Relaxed structures from a DFT study of these cases:
- C on O's site with added F near the interface of amorphous SiO2 on amorphous InGaZnO4
- C on O's site near the interface of amorphous SiO2 on amorphous InGaZnO4

They can include metastable forms and reference structures, such as a clean host or a free molecule. Learned potentials proposed many of the starting structures, and made any amorphous part.

A periodic cell (CGa20In20O149Si35Zn20, charge +4), relaxed in r2SCAN:
245
Lattice="11 0 0 0 11 0 0 0 26.3236" pbc="T T T"
Si 9.393 10.089 0.13
O 7.726 10.001 0.272
O 4.69 10.194 0.275
O 6.748 1.822 0.393
Zn 0.588 5.654 0.412
O 9.936 0.548 0.626
Zn 8.78 2.133 0.581
O 4.643 3.65 0.614
O 1.666 7.362 0.572
O 1.998 2.365 0.652
O 1.959 10.265 0.744
Ga 6.279 0.111 0.779
In 5.47 5.691 0.939
O 9.68 5.886 0.871
O 10.142 9.01 1.103
O 6.757 7.372 1.301
In 0.876 0.817 1.593
In 8.899 7.469 1.788
Zn 2.907 3.63 1.905
Ga 0.985 8.642 1.885
O 9.08 3.197 2.148
O 1.105 4.707 2.136
O 6.102 10.73 2.538
O 4.295 5.541 2.641
Zn 4.458 9.539 2.558
Ga 10.716 3.633 2.803
O 2.656 8.568 2.851
O 5.965 2.748 3.127
O 10.907 7.461 3.097
O 0.616 10.258 3.138
O 0.537 2.04 3.251
O 3.517 0.101 3.365
Zn 7.821 2.496 3.399
Zn 6.545 7.268 3.549
O 8.172 8.431 3.519
O 3.396 3.155 3.719
Ga 5.203 4.32 3.742
O 6.903 5.398 3.744
Zn 3.58 7.054 3.69
Zn 0.872 5.905 3.787
Zn 7.536 10.232 3.794
O 8.589 0.84 4.099
In 5.156 1.11 4.065
O 5.064 8.312 4.148
Ga 2.223 10.056 4.107
O 10.406 4.55 4.439
In 10.647 0.637 4.628
In 9.808 8.141 4.822
O 2.392 6.199 4.987
Ga 2.616 2.26 5.103
In 8.404 4.826 5.162
O 6.357 10.831 5.316
O 1.729 0.649 5.418
O 7.318 3.044 5.484
O 4.897 4.795 5.54
O 2.441 9.096 5.666
O 9.964 9.959 5.744
O 4.302 1.861 5.941
O 8.448 6.774 5.939
Zn 5.198 9.309 5.915
O 10.117 1.891 6.241
O 0.081 7.132 6.152
In 7.984 1.121 6.268
O 1.901 3.558 6.345
Zn 10.905 3.687 6.256
Ga 3.208 5.012 6.325
Ga 1.847 7.534 6.433
Ga 5.66 3.38 6.617
Zn 6.586 6.405 6.74
O 6.129 8.132 7.164
O 9.488 4.701 7.251
In 2.086 10.52 7.264
O 2.866 6.393 7.515
Ga 9.868 6.591 7.475
O 6.222 1.777 7.553
O 6.684 4.724 7.559
O 4.266 10.103 7.587
Ga 4.595 0.927 7.734
Zn 9.954 9.855 7.679
O 4.053 3.867 7.821
O 7.947 10.695 7.951
Zn 10.492 1.694 8.238
O 1.619 8.68 8.241
Ga 7.433 8.906 8.159
O 9.132 8.155 8.261
O 2.825 1.278 8.374
O 8.648 2.18 8.447
Ga 2.42 3.088 8.382
O 0.333 10.985 8.375
Ga 8.049 3.928 8.522
O 0.604 3.256 8.836
O 0.216 6.191 8.803
Ga 7.12 1.194 9.202
In 2.056 6.994 9.36
Zn 5.009 4.093 9.592
O 5.157 0.664 9.672
Ga 10.712 4.666 9.656
O 6.724 3.169 9.807
O 8.864 5.017 9.845
O 6.778 8.944 9.899
In 4.804 9.573 9.863
Zn 0.92 9.7 9.951
O 4.204 6.891 10.145
O 3.184 3.284 10.225
C 5.105 6.01 10.21
O 2.928 10.132 10.727
In 3.249 1.217 10.764
O 7.72 0.607 10.877
O 10.341 10.37 10.858
O 6.143 6.364 11.017
O 1.446 8.041 11.101
In 8.382 9.614 11.168
O 0.445 5.005 11.34
Ga 8.062 5.853 11.289
O 9.715 2.608 11.374
In 7.654 2.604 11.63
Zn 1.928 3.754 11.597
Ga 10.558 1.005 11.73
O 8.898 7.415 11.73
O 1.292 1.755 11.811
O 4.833 8.678 12.191
O 5.742 2.63 12.416
In 0.343 6.91 12.448
O 7.825 4.58 12.581
Zn 10.219 3.986 12.663
Ga 5.301 6.952 12.667
In 2.724 9.084 12.751
O 3.581 1.141 12.893
O 4.549 5.418 13.177
O 7.662 9.511 13.234
O 2.332 6.845 13.349
O 9.914 0.198 13.353
Si 5.025 1.599 13.479
O 2.302 4.106 13.46
O 5.973 0.281 13.578
O 10.594 8.537 13.627
O 10.233 5.671 13.706
Zn 8.725 7.949 13.669
Ga 5.771 9.463 13.694
O 1.4 10.441 13.712
Si 3.062 5.473 13.928
Zn 7.942 0.335 14.017
In 1.826 1.924 13.979
O 10.778 2.771 14.094
O 6.333 7.495 14.148
Si 10.865 10.069 14.1
O 8.113 2.272 14.19
In 6.365 3.857 14.175
O 4.068 9.305 14.566
O 4.966 2.459 14.813
Si 9.474 2.675 15.053
Si 9.742 5.608 15.249
O 8.537 6.784 15.305
O 3.324 5.614 15.506
Si 6.871 6.709 15.537
O 9.088 4.174 15.575
O 6.393 5.222 15.604
O 10.362 10.162 15.648
O 2.053 2.114 15.941
O 10.966 5.894 16.214
Si 4.006 9.779 16.152
O 9.758 1.661 16.263
O 5.422 10.57 16.276
O 7.91 10.888 16.409
O 2.702 10.645 16.459
Si 9.526 0.107 16.671
O 6.454 7.567 16.81
Si 3.527 5.123 17.044
Si 2.421 1.116 17.134
O 4.374 3.772 17.088
O 4.07 8.56 17.185
Si 6.52 0.226 17.267
O 6.281 1.818 17.388
O 2.03 4.968 17.656
Si 0.535 5.584 17.704
Si 5.169 7.573 17.843
O 4.42 6.16 17.92
O 3.754 1.459 18.003
Si 4.938 2.561 17.971
O 1.21 1.051 18.189
O 9.922 10.808 18.186
O 0.563 7.047 18.376
O 10.524 4.59 18.485
O 6.516 10.557 18.737
Si 10.903 0.778 19.073
O 5.791 8.091 19.246
O 10.015 2.11 19.314
O 5.348 3.113 19.436
O 2.634 8.068 19.688
Si 10.303 3.624 19.772
Si 1.159 7.411 19.818
Si 5.902 9.595 19.897
O 4.372 9.951 20.301
O 3.125 4.104 20.41
O 0.329 0.098 20.46
O 0.189 8.471 20.548
O 0.648 3.545 20.654
Si 4.695 3.886 20.683
O 9.084 4.182 20.712
O 1.284 6.063 20.688
O 5.31 5.376 20.907
Si 3.373 8.838 20.913
Si 1.765 4.59 21.109
O 6.716 9.687 21.285
Si 0.662 9.8 21.35
O 2.231 9.636 21.738
O 4.123 7.694 21.812
O 4.898 3.011 22.032
Si 5.053 6.406 22.126
Si 8.792 3.958 22.283
O 7.474 3.079 22.546
O 6.516 6.942 22.542
O 1.941 4.63 22.714
O 10.862 9.9 22.73
O 6.055 0.808 22.794
Si 6.755 10.349 22.789
O 10.119 3.317 22.945
O 8.952 8.052 22.939
Si 6.059 2.402 22.968
O 8.587 5.385 23.136
O 8.338 10.627 23.056
Si 7.91 6.887 23.305
O 4.39 5.529 23.357
Si 9.466 9.538 23.394
Si 2.962 4.952 23.902
O 6.147 9.425 23.965
O 5.721 2.775 24.521
Si 10.599 3.275 24.488
O 0.764 2.164 24.687
O 3.004 3.565 24.777
O 2.416 6.185 24.83
O 7.66 6.917 24.931
O 9.755 9.597 24.984
O 10.966 4.745 25.097
O 2.921 8.957 25.096
O 3.023 0.791 25.158
O 9.179 3.001 25.282
Si 2.25 2.242 25.352
In 8.75 5.121 25.547
Si 2.853 7.452 25.742
In 6.261 8.379 25.699
Si 3.137 10.351 25.927
Si 5.924 3.125 26.075
O 4.43 7.2 26.194
O 6.889 4.452 26.262

A periodic cell (CGa20In20O149Si35Zn20, charge +4), relaxed in r2SCAN:
245
Lattice="11 0 0 0 11 0 0 0 26.3236" pbc="T T T"
Si 9.37 10.096 0.132
O 7.703 10.001 0.292
O 4.667 10.191 0.286
O 6.729 1.817 0.371
Zn 0.587 5.656 0.422
O 9.918 0.549 0.63
Zn 8.747 2.119 0.574
O 4.633 3.655 0.591
O 1.671 7.359 0.583
O 1.998 2.366 0.669
O 1.923 10.273 0.745
Ga 6.25 0.116 0.784
In 5.469 5.68 0.943
O 9.677 5.88 0.898
O 10.133 9.008 1.081
O 6.759 7.363 1.302
In 0.853 0.839 1.613
In 8.896 7.479 1.799
Zn 2.914 3.646 1.908
Ga 0.966 8.67 1.872
O 9.043 3.173 2.138
O 1.087 4.702 2.141
O 6.048 10.797 2.549
O 4.258 5.536 2.624
Zn 4.423 9.599 2.58
Ga 10.666 3.648 2.791
O 2.618 8.61 2.859
O 5.966 2.81 3.091
O 10.865 7.501 3.091
O 0.566 10.29 3.144
O 0.502 2.067 3.273
O 3.465 0.148 3.359
Zn 7.797 2.491 3.416
Zn 6.517 7.325 3.528
O 8.131 8.502 3.503
Zn 3.572 7.081 3.622
O 3.447 3.094 3.689
O 6.855 5.457 3.748
Ga 5.201 4.361 3.768
Zn 0.794 5.914 3.758
Zn 7.436 10.285 3.827
In 5.061 1.236 4.066
Ga 2.175 10.112 4.104
O 8.544 0.846 4.158
O 5.032 8.352 4.15
O 10.295 4.608 4.38
In 10.598 0.669 4.663
In 9.746 8.201 4.806
O 2.342 6.278 4.917
Ga 2.532 2.338 5.09
In 8.317 4.829 5.177
O 6.249 10.923 5.323
O 1.681 0.706 5.429
O 7.203 3.076 5.488
O 4.821 4.891 5.545
O 2.411 9.178 5.676
O 10.039 9.962 5.804
O 8.363 6.819 5.918
Zn 5.139 9.381 5.923
O 4.203 1.932 5.993
O 1.751 3.702 6.085
O 10.995 7.132 6.112
O 10.045 1.945 6.249
Zn 10.828 3.741 6.198
Ga 1.757 7.583 6.241
In 7.899 1.207 6.312
Ga 3.071 5.057 6.303
Ga 5.506 3.503 6.73
Zn 6.506 6.454 6.676
O 9.389 4.702 7.203
O 6.069 8.186 7.194
In 2.06 10.647 7.269
Ga 9.732 6.581 7.407
O 2.694 6.537 7.465
O 6.125 1.923 7.64
O 6.637 4.796 7.567
O 4.181 10.189 7.588
Ga 4.562 0.992 7.744
Zn 10.286 9.676 7.709
O 3.851 4.053 7.755
O 7.733 10.788 7.954
Ga 7.437 8.981 8.135
Zn 10.451 1.79 8.226
O 9.112 8.207 8.213
O 1.3 8.832 8.186
O 0.344 0.138 8.437
O 2.866 1.376 8.543
O 8.588 2.222 8.467
Ga 7.915 3.946 8.579
Ga 2.549 3.2 8.665
O 10.985 6.175 8.785
O 0.701 3.305 8.878
Ga 7.08 1.179 9.228
O 4.842 6.247 9.175
In 1.718 7.096 9.205
C 4.619 7.349 9.159
O 5.179 0.639 9.747
Ga 10.669 4.614 9.674
O 8.853 4.89 9.911
O 6.839 8.89 9.914
In 4.844 9.588 9.9
O 6.726 3.149 9.955
Zn 1.037 9.831 10.007
O 3.364 3.36 10.467
In 3.29 1.195 10.83
O 2.941 10.116 10.798
O 7.779 0.538 10.871
Zn 5.247 3.991 10.948
O 10.416 10.283 10.919
O 1.492 7.968 11.053
In 8.453 9.539 11.13
O 6.276 5.807 11.23
O 0.446 4.989 11.325
O 9.873 2.515 11.354
Ga 8.094 5.711 11.399
In 7.832 2.488 11.632
Zn 1.892 3.74 11.674
Ga 10.658 0.919 11.777
O 1.378 1.704 11.845
O 9.026 7.277 11.761
O 4.836 8.484 12.072
In 0.267 6.889 12.388
O 5.862 2.675 12.464
Ga 5.401 6.729 12.518
Zn 10.242 3.934 12.699
O 8.144 4.352 12.711
In 2.738 8.934 12.778
O 4.287 5.396 12.939
O 3.659 1.252 12.952
O 7.693 9.395 13.186
O 9.968 0.132 13.389
O 6.018 0.192 13.405
O 2.184 6.874 13.438
Si 5.147 1.568 13.492
O 2.176 4.105 13.55
Ga 5.791 9.339 13.543
Zn 8.762 7.864 13.672
O 10.608 8.487 13.654
O 1.453 10.358 13.71
O 10.332 5.611 13.759
Si 2.966 5.487 13.912
Zn 7.976 0.159 14.038
In 1.894 1.919 14.028
O 10.85 2.69 14.114
O 6.306 7.394 14.065
Si 10.924 10.003 14.127
O 8.24 2.059 14.285
In 6.769 3.625 14.414
O 4.142 9.284 14.498
O 5.25 2.303 14.889
Si 9.596 2.553 15.106
Si 9.751 5.528 15.251
O 8.509 6.666 15.26
O 9.082 4.064 15.543
O 6.311 5.175 15.535
O 3.382 5.608 15.462
Si 6.835 6.647 15.465
O 10.431 10.1 15.682
O 2.104 2.108 15.991
Si 4.087 9.764 16.089
O 5.501 10.554 16.233
O 9.895 1.597 16.349
O 10.915 5.823 16.271
O 2.787 10.64 16.392
O 7.984 10.862 16.427
Si 9.603 0.037 16.716
O 6.465 7.521 16.741
Si 3.56 5.095 16.997
Si 2.484 1.068 17.146
O 4.395 3.731 17.059
O 4.113 8.547 17.127
Si 6.572 0.205 17.258
O 6.341 1.801 17.402
O 2.061 4.947 17.61
Si 0.56 5.536 17.726
Si 5.195 7.546 17.794
O 4.447 6.133 17.881
O 3.819 1.413 18.011
Si 4.979 2.54 17.962
O 1.28 0.94 18.204
O 9.98 10.725 18.233
O 0.578 7.004 18.386
O 10.582 4.523 18.519
O 6.54 10.531 18.722
Si 10.968 0.711 19.1
O 5.824 8.063 19.194
O 10.082 2.047 19.321
O 5.377 3.119 19.419
O 2.651 8.018 19.689
Si 10.349 3.558 19.802
Si 1.172 7.372 19.828
Si 5.918 9.559 19.87
O 4.384 9.903 20.265
O 3.148 4.098 20.404
O 0.384 0.064 20.502
O 0.214 8.439 20.563
O 0.687 3.485 20.693
Si 4.718 3.87 20.676
O 9.113 4.12 20.715
O 1.28 6.018 20.689
O 5.344 5.351 20.916
Si 3.398 8.794 20.905
Si 1.788 4.558 21.123
O 6.716 9.65 21.267
Si 0.7 9.755 21.381
O 4.154 7.661 21.806
O 2.271 9.584 21.753
O 4.911 2.977 22.011
Si 5.08 6.377 22.138
Si 8.807 3.934 22.29
O 7.484 3.061 22.548
O 6.536 6.925 22.553
O 1.967 4.62 22.723
O 6.076 0.785 22.78
O 10.904 9.853 22.762
Si 6.779 10.327 22.765
O 8.974 8.032 22.938
Si 6.069 2.379 22.959
O 10.133 3.299 22.959
O 8.37 10.61 22.985
O 8.604 5.368 23.126
Si 7.933 6.868 23.31
O 4.413 5.505 23.369
Si 9.479 9.522 23.385
Si 2.979 4.942 23.916
O 6.196 9.412 23.96
O 5.713 2.761 24.504
Si 10.599 3.27 24.505
O 0.76 2.158 24.71
O 3.002 3.555 24.788
O 2.43 6.18 24.835
O 7.684 6.907 24.936
O 9.711 9.615 24.979
O 10.966 4.744 25.11
O 2.909 8.954 25.107
O 3.015 0.787 25.169
O 9.175 3.001 25.288
Si 2.247 2.237 25.37
In 8.753 5.114 25.571
In 6.274 8.371 25.701
Si 2.857 7.449 25.751
Si 3.116 10.348 25.94
Si 5.912 3.123 26.057
O 6.879 4.449 26.244
O 4.438 7.201 26.195

A periodic cell (CGa20In20O149Si35Zn20, charge +3, net moment 1 μB), relaxed in r2SCAN:
245
Lattice="11 0 0 0 11 0 0 0 26.3236" pbc="T T T"
Si 9.396 10.052 0.158
O 4.737 10.168 0.205
O 6.751 1.788 0.342
O 7.738 10.007 0.296
Zn 8.787 2.076 0.531
Zn 0.56 5.636 0.462
O 9.98 0.515 0.585
O 4.657 3.612 0.604
O 1.656 7.323 0.571
O 2.025 2.335 0.66
O 2 10.232 0.733
Ga 6.278 0.087 0.792
O 9.654 5.869 0.902
In 5.555 5.677 1.073
O 10.139 8.979 1.135
O 6.771 7.397 1.201
In 0.915 0.766 1.605
In 8.827 7.469 1.776
Zn 2.939 3.635 1.915
Ga 0.997 8.583 1.915
O 9.078 3.097 2.132
O 1.087 4.632 2.141
O 4.199 5.403 2.625
O 6.105 10.694 2.55
Zn 4.541 9.424 2.658
Ga 10.707 3.546 2.801
O 2.704 8.487 2.848
O 5.992 2.661 3.136
O 10.932 7.388 3.091
O 0.664 10.204 3.107
O 0.522 1.963 3.272
O 3.548 0.001 3.362
Zn 7.838 2.362 3.382
O 6.852 5.3 3.537
O 8.2 8.457 3.516
O 3.423 3.027 3.731
Ga 5.195 4.233 3.735
Zn 3.621 6.969 3.691
Zn 0.864 5.824 3.791
Zn 7.499 10.209 3.845
In 5.112 1.08 4.088
Zn 6.729 7.174 4.069
Ga 2.24 9.982 4.101
O 8.618 0.766 4.199
O 5.119 8.192 4.225
O 10.376 4.455 4.435
In 10.683 0.585 4.697
In 9.818 8.038 4.807
O 2.392 6.134 4.963
In 8.353 4.758 5.051
Ga 2.634 2.252 5.182
O 1.776 0.627 5.439
O 6.307 10.817 5.358
O 7.292 3.022 5.536
O 4.902 4.731 5.534
O 8.126 6.747 5.596
O 2.564 9.037 5.646
O 10.46 9.751 5.689
O 4.341 1.867 6.009
Zn 5.16 9.253 5.955
O 0.051 6.903 6.098
In 7.954 1.122 6.341
O 10.097 1.841 6.344
Zn 10.861 3.634 6.271
Ga 3.226 5.015 6.346
O 1.884 3.549 6.397
Ga 1.808 7.505 6.366
Ga 5.671 3.392 6.674
Zn 6.706 6.436 6.989
O 9.415 4.722 7.208
O 6.202 8.196 7.244
In 2.122 10.468 7.252
O 2.898 6.439 7.466
Ga 10.085 6.447 7.617
Zn 10.204 9.646 7.603
O 4.269 10.107 7.606
Ga 4.642 0.926 7.743
O 6.269 1.827 7.69
O 6.666 4.7 7.693
O 8.381 10.569 7.669
O 4.035 3.917 7.873
O 1.399 8.585 8.047
Ga 7.593 8.985 8.117
O 9.168 7.954 8.173
Zn 10.407 1.581 8.348
O 2.872 1.304 8.39
Ga 2.403 3.106 8.412
O 0.42 10.958 8.392
Ga 8.115 3.998 8.601
O 8.605 2.225 8.705
O 0.362 5.986 8.879
O 0.602 3.134 8.982
In 2.103 7.074 9.318
Ga 6.947 1.534 9.545
O 5.208 0.668 9.676
Zn 4.965 4.31 9.666
C 5.244 6.323 9.83
O 6.46 6.735 9.759
O 4.344 7.261 9.792
O 7.007 9.331 9.845
In 4.912 9.493 9.767
Ga 10.796 4.54 9.896
O 8.955 5.066 9.926
Zn 0.939 9.834 9.996
O 6.691 3.365 10.152
O 3.268 3.299 10.294
O 2.948 10.086 10.534
In 3.279 1.174 10.633
Ga 8.077 6.46 10.775
O 10.415 10.74 10.835
O 1.452 8.146 11.041
O 7.656 0.887 11.184
In 8.505 9.918 11.188
O 0.68 5.094 11.431
O 9.243 7.751 11.382
O 9.818 2.902 11.582
Zn 2.202 3.818 11.756
Ga 10.658 1.247 11.87
In 7.713 2.836 12.013
O 1.474 1.833 12.074
O 4.944 8.549 12.237
In 0.24 7.092 12.329
O 7.239 6.207 12.391
O 4.04 0.518 12.46
In 2.838 9.227 12.646
Ga 5.604 6.869 12.807
O 5.759 2.736 12.923
Zn 10.791 4.07 12.895
O 4.352 5.575 13.164
O 7.627 9.487 13.158
O 9.944 0.228 13.364
Si 4.985 1.368 13.434
Zn 8.574 7.78 13.41
O 2.157 7.128 13.486
O 2.171 4.353 13.618
O 10.115 5.755 13.631
O 10.464 8.569 13.657
Ga 5.775 9.461 13.738
O 1.396 10.452 13.787
Zn 8.012 0.333 13.945
Si 2.885 5.774 13.948
O 6.055 0.311 14.037
O 8.263 2.281 14.072
Si 10.838 10.063 14.131
In 1.831 1.697 14.229
O 10.902 2.736 14.26
O 3.983 2.094 14.525
O 6.143 7.645 14.486
In 5.018 3.931 14.599
O 4.016 9.459 14.562
Si 9.491 2.696 15.073
O 6.474 5.113 15.227
Si 9.694 5.659 15.203
O 8.484 6.793 15.305
O 3.422 5.675 15.514
O 9.144 4.199 15.576
Si 6.847 6.611 15.569
O 10.363 10.217 15.684
O 1.732 1.876 16.221
O 10.949 5.946 16.157
Si 3.989 9.667 16.188
O 9.627 1.687 16.317
O 5.386 10.417 16.49
O 7.889 10.83 16.499
Si 9.494 0.121 16.708
O 2.724 10.495 16.712
O 4.381 3.758 16.863
O 6.5 7.107 17.046
O 4.105 8.277 16.989
Si 3.461 5.129 17.064
Si 6.51 0.191 17.318
O 6.197 1.797 17.263
Si 2.352 0.954 17.358
O 1.957 4.866 17.551
Si 0.486 5.575 17.641
Si 4.914 2.568 17.912
Si 5.147 7.43 17.892
O 3.71 1.531 18.056
O 4.308 6.043 18.084
O 9.921 10.802 18.213
O 0.638 7.016 18.337
O 10.475 4.606 18.446
O 1.316 0.807 18.574
O 6.538 10.67 18.848
Si 10.845 0.71 19.204
O 5.715 8.157 19.219
O 10.036 2.11 19.289
O 5.351 3.26 19.293
O 2.662 8.125 19.643
Si 10.296 3.631 19.738
Si 1.216 7.406 19.782
Si 5.888 9.635 19.924
O 4.366 10.014 20.331
O 3.132 4.017 20.409
O 0.209 8.427 20.517
O 0.65 3.577 20.598
Si 4.719 3.904 20.639
O 1.407 6.065 20.648
O 0.028 0.044 20.651
O 9.088 4.168 20.692
O 5.257 5.419 20.856
Si 3.362 8.885 20.904
Si 1.79 4.572 21.099
O 6.714 9.652 21.3
Si 0.6 9.736 21.399
O 2.197 9.683 21.688
O 4.098 7.726 21.797
O 5.019 2.981 21.926
Si 5.014 6.42 22.109
Si 8.828 3.931 22.272
O 7.553 2.993 22.523
O 6.487 6.914 22.516
O 1.928 4.604 22.702
O 6.093 0.779 22.817
O 10.91 9.694 22.834
Si 6.793 10.317 22.803
O 10.176 3.332 22.929
O 8.918 7.992 22.91
Si 6.117 2.379 22.953
O 8.388 10.574 23.035
O 8.564 5.346 23.096
O 4.357 5.505 23.303
Si 7.877 6.833 23.29
Si 9.459 9.441 23.432
Si 2.947 4.931 23.901
O 6.19 9.379 23.958
O 5.753 2.816 24.479
Si 10.614 3.274 24.49
O 0.774 2.159 24.694
O 3.01 3.536 24.757
O 2.413 6.169 24.812
O 7.635 6.858 24.903
O 9.7 9.486 25.019
O 3.029 0.761 25.142
O 10.964 4.742 25.114
O 2.951 8.908 25.099
O 9.18 2.988 25.248
Si 2.263 2.213 25.363
In 8.745 5.106 25.57
In 6.225 8.345 25.7
Si 2.865 7.407 25.765
Si 3.167 10.316 25.918
Si 5.932 3.115 26.062
O 4.423 7.122 26.229
O 6.903 4.428 26.289

A periodic cell (CGa20In20O149Si35Zn20, charge +4), relaxed in r2SCAN:
245
Lattice="11 0 0 0 11 0 0 0 26.3236" pbc="T T T"
Si 9.377 10.062 0.137
O 7.719 10.007 0.283
O 4.701 10.181 0.271
O 6.728 1.804 0.362
Zn 0.566 5.657 0.439
Zn 8.758 2.102 0.53
O 9.939 0.534 0.568
O 4.637 3.64 0.604
O 1.658 7.346 0.57
O 2.004 2.358 0.667
Ga 6.27 0.096 0.786
O 1.959 10.252 0.757
O 9.66 5.902 0.889
In 5.518 5.695 1.012
O 10.125 9.011 1.138
O 6.749 7.405 1.201
In 0.848 0.808 1.572
In 8.808 7.487 1.753
Zn 2.929 3.642 1.913
Ga 0.999 8.619 1.889
O 9.087 3.176 2.086
O 1.105 4.689 2.139
O 4.264 5.484 2.649
Zn 4.574 9.458 2.634
O 6.145 10.721 2.561
Ga 10.707 3.614 2.78
O 2.735 8.54 2.828
O 5.996 2.728 3.129
O 10.954 7.458 3.106
O 0.642 10.256 3.128
O 0.509 2.018 3.234
O 3.618 0.035 3.402
Zn 7.853 2.509 3.37
O 8.188 8.476 3.499
O 6.913 5.315 3.647
O 3.437 3.116 3.731
Zn 3.626 7.017 3.694
Ga 5.212 4.296 3.763
Zn 0.869 5.875 3.794
Zn 7.612 10.287 3.782
Ga 2.258 10.038 4.036
O 8.649 0.882 4.135
In 5.193 1.118 4.082
Zn 6.744 7.184 4.082
O 5.143 8.229 4.273
O 10.39 4.503 4.427
In 10.703 0.654 4.679
In 9.815 8.144 4.787
O 2.41 6.174 4.982
Ga 2.686 2.335 5.184
In 8.386 4.816 5.18
O 1.78 0.739 5.42
O 6.438 10.87 5.373
O 7.313 3.041 5.528
O 4.908 4.779 5.575
O 2.305 9.125 5.6
O 8.113 6.84 5.696
O 10.023 9.939 5.759
Zn 5.354 9.279 5.921
O 4.407 1.92 5.977
O 0.044 7.011 6.051
In 8.027 1.147 6.306
O 10.108 1.878 6.348
Zn 10.916 3.673 6.255
Ga 1.816 7.532 6.333
O 1.937 3.599 6.434
Ga 3.255 5.099 6.423
Ga 5.73 3.445 6.671
O 9.477 4.744 7.141
Zn 6.712 6.523 7.094
In 2.159 10.572 7.2
O 4.251 10.111 7.364
Ga 10.054 6.459 7.523
O 2.914 6.578 7.494
O 6.251 8.314 7.457
Ga 4.761 0.888 7.627
Zn 10.493 9.552 7.599
O 6.299 1.907 7.708
O 6.726 4.745 7.687
O 4.052 4.03 7.947
O 1.35 8.675 8.017
O 9.31 8.066 8.087
O 8.028 10.81 8.088
O 0.468 0.057 8.347
O 3.026 1.33 8.348
Ga 7.751 9.013 8.273
Zn 10.473 1.682 8.359
Ga 2.47 3.121 8.46
O 8.697 2.32 8.755
O 0.324 6.044 8.81
Ga 7.959 3.999 8.85
O 0.662 3.214 9.016
Ga 7.238 1.139 9.313
In 1.93 7.186 9.355
In 4.87 9.204 9.413
O 5.406 0.288 9.492
Zn 5.028 4.21 9.713
Ga 10.736 4.638 9.846
O 8.887 5.311 9.84
O 5.791 6.26 9.781
C 4.753 6.976 9.845
O 7.387 8.607 10.071
Zn 1.011 9.999 10.051
O 6.709 3.325 10.185
O 3.679 6.396 10.242
O 3.362 3.163 10.33
O 3 10.049 10.344
In 3.573 1.051 10.507
Ga 8.081 6.861 10.666
O 10.439 10.832 10.763
O 7.671 0.687 11.083
O 1.417 8.269 11.132
O 0.655 5.067 11.395
In 8.679 9.846 11.396
O 9.469 7.767 11.511
O 9.725 2.858 11.585
Zn 2.143 3.704 11.693
Ga 10.651 1.25 11.923
In 7.652 2.599 11.981
O 1.436 1.819 12.094
O 7.257 6.375 12.239
O 4.903 8.458 12.265
O 3.995 0.42 12.426
In 0.315 7.06 12.427
In 2.873 9.212 12.619
Ga 5.588 6.782 12.782
O 5.724 2.601 12.875
Zn 10.719 4.036 12.851
O 4.393 5.435 13.15
O 9.886 0.054 13.292
O 7.65 9.378 13.273
Si 4.953 1.248 13.42
O 2.222 7.028 13.459
Zn 8.612 7.667 13.457
O 2.166 4.255 13.573
O 10.117 5.705 13.642
Ga 5.77 9.332 13.749
O 1.399 10.429 13.748
O 10.526 8.473 13.821
Si 2.916 5.656 13.913
O 6.028 0.194 13.987
O 8.218 2.133 14.089
Zn 7.988 0.176 14.184
In 1.816 1.708 14.212
O 10.831 2.639 14.19
Si 10.866 10.004 14.152
O 3.982 1.99 14.521
O 6.096 7.521 14.492
In 5.029 3.815 14.606
O 4 9.405 14.56
Si 9.447 2.626 15.054
O 6.504 4.999 15.169
Si 9.685 5.591 15.21
O 8.464 6.712 15.317
O 9.113 4.132 15.534
O 3.428 5.564 15.487
Si 6.825 6.501 15.563
O 10.416 10.271 15.697
O 1.733 1.847 16.202
O 10.936 5.87 16.16
Si 3.984 9.618 16.184
O 9.618 1.688 16.349
O 7.901 10.812 16.438
O 5.396 10.363 16.464
Si 9.51 0.121 16.727
O 2.725 10.456 16.705
O 4.389 3.693 16.86
O 6.472 6.974 17.044
O 4.113 8.23 16.986
Si 3.448 5.056 17.052
Si 6.512 0.136 17.301
Si 2.339 0.915 17.343
O 6.19 1.738 17.272
O 1.944 4.792 17.536
Si 0.484 5.522 17.645
Si 4.906 2.511 17.925
Si 5.133 7.358 17.89
O 3.693 1.484 18.059
O 4.267 5.987 18.078
O 9.874 10.781 18.238
O 0.654 6.971 18.317
O 1.279 0.768 18.538
O 10.463 4.575 18.457
O 6.577 10.586 18.815
Si 10.827 0.687 19.214
O 5.723 8.092 19.207
O 10.021 2.084 19.306
O 5.337 3.213 19.301
O 2.667 8.093 19.623
Si 10.282 3.606 19.752
Si 1.218 7.378 19.763
Si 5.9 9.575 19.902
O 4.378 9.976 20.288
O 3.119 3.993 20.411
O 0.215 8.41 20.489
O 0.637 3.554 20.611
Si 4.705 3.877 20.64
O 1.398 6.045 20.641
O 0.033 0.025 20.656
O 9.071 4.148 20.701
O 5.251 5.39 20.855
Si 3.366 8.86 20.877
Si 1.777 4.553 21.099
O 6.709 9.62 21.29
Si 0.608 9.709 21.387
O 2.206 9.662 21.666
O 4.101 7.709 21.782
O 5 2.965 21.937
Si 5.009 6.402 22.1
Si 8.816 3.917 22.28
O 7.537 2.988 22.544
O 6.482 6.895 22.515
O 1.913 4.599 22.703
O 6.092 0.766 22.803
O 10.918 9.656 22.825
Si 6.791 10.304 22.783
O 10.168 3.32 22.931
O 8.914 7.975 22.908
Si 6.102 2.363 22.955
O 8.388 10.556 23.014
O 8.56 5.332 23.11
O 4.346 5.503 23.306
Si 7.872 6.819 23.287
Si 9.46 9.425 23.415
Si 2.93 4.941 23.896
O 6.176 9.385 23.953
O 5.726 2.788 24.487
Si 10.604 3.272 24.489
O 0.761 2.155 24.706
O 2.992 3.556 24.77
O 2.394 6.189 24.802
O 7.63 6.856 24.903
O 9.691 9.487 25.008
O 10.958 4.737 25.118
O 2.931 8.942 25.112
O 3.022 0.779 25.174
O 9.166 2.994 25.244
Si 2.25 2.232 25.369
In 8.742 5.107 25.569
Si 2.852 7.43 25.746
In 6.234 8.345 25.679
Si 3.144 10.336 25.947
Si 5.91 3.122 26.058
O 4.415 7.145 26.195
O 6.886 4.434 26.274
